First-principles data

transition-state theory on r2SCAN+rVV10 predicts that H2O adsorbed on a full inhibitor layer of butyltrihydroxysilane (bound by Si(nBu)(OH)3 + OH* → SiC4H11O3* + H2O; 4.2 per nm²) on amorphous HfO2 surface bearing 6.7 OH groups per nm² (1.19 nm² supercell, gas pressure 10 Pa) (remark: this method missed its lab check on layers' densities and losses; one patch of a glass that a learned potential made; the reference surface relaxed to a lower form) has a log10 of the equilibrium fractional coverage by the intact molecule at 250 °C, ignoring reactions of -4.2.

HSE06-D3(BJ)//r2SCAN+rVV10 gives the reaction Si-H* + MoO2Cl2 → Si-(MoO2Cl2·H)* on Si0.5Ge0.5(100)-(2×1), with one H on each dimer atom (1.22 nm² cell) (remark: r2SCAN+rVV10 missed its lab check on barriers; one random arrangement of the alloy) an activation barrier from the adsorbed state of 0.67 eV and a TS energy relative to separated reactants of 0.01 eV.

HSE06-D3(BJ)//r2SCAN+rVV10 predicts that the reaction Ru(CO)3(tmm·H)* + H2 → Ru(CO)2(tmm·H)(H2)* + CO on Si(100)-(2×1), with one H on each dimer atom, carrying the product of Si-H* + Ru(tmm)(CO)3 → Si-Ru(CO)3(tmm·H)* (1.18 nm² supercell) (remark: not checked against measurements; the precursor's own reaction is doubtful) has a ΔE, separated reactants → separated products of 0.99 eV.

r2SCAN+rVV10 predicts that the reaction Ru(tmm)(CO)3 → Ru(tmm)(CO)2* + CO* (Ru(tmm)(CO)3 = tricarbonyl(trimethylenemethane)ruthenium) at a full inhibitor layer of butylphosphonic acid (bound by BuPO3H2 → PC4H10O3* + ½ H2; 5.4 per nm²) on bare (0001) face of cobalt (1.47 nm² supercell) (remark: not checked against measurements; a surface atom is drawn up, over an unknown barrier; from a constrained structure, not a true saddle) has a TS energy relative to separated reactants of 3.82 eV, an activation barrier from the adsorbed state of 4.16 eV and a ΔETS = ETS(with inhibitor) − ETS(without inhibitor), best site on each surface of 6.50 eV.

transition-state theory on rev-vdW-DF2//r2SCAN+rVV10 gives the reaction TaCl5 → TaCl4* + Cl* at a full inhibitor layer of aniline (bound by aniline → C6H6N* + ½ H2; 2.7 per nm²) on bare (110) face of tungsten (1.48 nm² supercell, gas pressure 10 Pa) (remark: not checked against measurements; an unconfirmed saddle; the product can fall back, so it assumes a further step that takes 1 s; with estimated vibrations) a log10 of the net turnover frequency in s⁻¹ at 250 °C, neglecting competing reactions of -4.4, a log10 of the net turnover frequency in s⁻¹ at 400 °C, neglecting competing reactions of -6.6 and a log10 of the net turnover frequency in s⁻¹ at 550 °C, neglecting competing reactions of -7.9.

transition-state theory on optB88-vdW//r2SCAN+rVV10 gives the reaction C6H11* + H2 → C6H12 + H* at a full inhibitor layer of 3-hexyne (bound by hexyne + H* → C6H11*; 2.7 per nm²) on amorphous WO3 with 4.1 OH/nm² (model of the native oxide on W) (1.46 nm² supercell, gas pressure 10 Pa) (remark: r2SCAN+rVV10 missed its lab check on layers' densities and losses; an approximate top, which may be no true saddle; one patch of a glass that a learned potential made; with estimated vibrations) a base-10 logarithm of the unimolecular rate constant from the adsorbed state in s⁻¹ at 250 °C of -13.1.

r2SCAN+rVV10 gives the reaction HfCl4 → HfCl3* + Cl* at a full inhibitor layer of phenol (bound by phenol → C6H5O* + ½ H2; 4.7 per nm²), less one molecule per cell, on bare (111) face of copper (1.48 nm² supercell) (remark: not checked against measurements; from a constrained structure, not a true saddle; the inhibitors move aside, over an unknown barrier) a TS energy relative to separated reactants of -0.47 eV, an activation barrier from the adsorbed state of 0.49 eV and a ΔETS = ETS(with inhibitor) − ETS(without inhibitor), best site on each surface of 0.64 eV.

transition-state theory on rev-vdW-DF2//r2SCAN+rVV10 predicts that the reaction C3H7O* + H2 → iPrOH + H* at a full inhibitor layer of isopropanol (bound by iPrOH → C3H7O* + ½ H2; 3.8 per nm²) on bare (0001) face of ruthenium (1.57 nm² supercell, gas pressure 10 Pa) (remark: r2SCAN+rVV10 missed its lab check on layers' densities and losses; a lower path may exist) has a log10(k_−1/s⁻¹) for the reverse step at 250 °C of 8.3 and a log10 of the reaction probability per impingement at T = 250 °C of -5.2.